PBE predicts that AuAlS2 (C2/m) has a mean bond length between the Al site and its 6 nearest neighbours of 2.449 Å. PBEsol predicts that the yttrium aluminum nitride YAl5N6 (P2/m, #10) has a mean bond length between the Al site and its 6 nearest neighbours of 2.083 Å. PBEsol predicts that YSc2Al3N6 (Cm) has a mean bond length between the Al site and its 6 nearest neighbours of 2.158 Å. PBE predicts that ordered Sc0.875Al0.125N (C2/m, #12) has a mean bond length between the Al site and its 6 nearest neighbours of 2.167 Å. PBE predicts that the aluminum lutetium oxide AlLuO3 (C2/m, #12) has a mean bond length between the Al site and its 6 nearest neighbours of 2.188 Å. PBE predicts that the lutetium aluminum tantalum oxide LuAlTa2O8 (P2, #3) has a mean bond length between the Al site and its 6 nearest neighbours of 1.982 Å. r2SCAN predicts that ZrAl5C6 (C2/m) has a mean bond length between the Al site and its 6 nearest neighbours of 2.166 Å. PBE+D3(BJ) predicts that the gold aluminum chloride AuAlCl4 (C2/m, #12) has a mean bond length between the Al site and its 6 nearest neighbours of 2.351 Å. PBEsol predicts that the yttrium scandium aluminum nitride Y2Sc2AlN5 (Cm, #8) has a mean bond length between the Al site and its 6 nearest neighbours of 2.250 Å. PBEsol gives AlScSi2O7 (C2) a mean bond length between the Al site and its 6 nearest neighbours of 1.927 Å. r2SCAN gives the yttrium aluminum nitride YAl4N5 (C2/m, #12) a mean bond length between the Al site and its 6 nearest neighbours of 2.109 Å. PBEsol gives the scandium aluminum nitride Sc5AlN6 (P2/m, #10) a mean bond length between the Al site and its 6 nearest neighbours of 2.149 Å. PBEsol predicts that the bismuth aluminum sulfide BiAlS3 (P21/m, #11) has a mean bond length between the Al site and its 6 nearest neighbours of 2.435 Å. r2SCAN gives AlLuSi2O7 (C2/c, #15) a mean bond length between the Al site and its 6 nearest neighbours of 2.051 Å. PBEsol predicts that the yttrium scandium aluminum nitride Y2ScAlN4 (P2/m, #10) has a mean bond length between the Al site and its 6 nearest neighbours of 2.213 Å. PBE predicts that Al3InN4 (C2/m) has a mean bond length between the Al site and its 6 nearest neighbours of 2.096 Å.